First-principles data

According to DFT-r2SCAN, Bi_{Sb} in BaLaSb (I4/mmm) (1 in 10) has a substitutional energy of 0.39 eV.